DFT results

| Crystal | Symmetry | Method | Mean first-shell distance ⟨R⟩ for the K site [Å] |
|---|---|---|---|
| K7Ag5Sb4O16 | P2 | r²SCAN | 2.682 |
| K4NiO4 | C2/m, No. 12 | r²SCAN | 2.716 |